{"compound": "Ga2Mg3N4", "space_group": "No. 15", "method": "r2SCAN", "volume [Å³ per atom]": 11.2}
{"compound": "Pt3P7", "space_group": "No. 14", "method": "r²SCAN+rVV10", "density [g/cm³]": 8.52, "energy above competing phases [meV/atom]": 39, "cohesive energy [eV/atom]": 5.00, "states at Fermi level [per eV per atom]": 0.21}
{"compound": "Cu5O4", "space_group": "No. 10", "method": "r²SCAN+U", "calculated least direct gap [eV]": 1.15}
{"compound": "orthorhombic ZnSiN2", "method": "HSE06", "calculated least direct gap [eV]": 5.17}